formula, symmetry, method, energy of mixing from SbAlO3 and SbScO3 in the R3m structure [meV/atom]
Sb2ScAlO6, R3m, RPA@r2SCAN, 8.277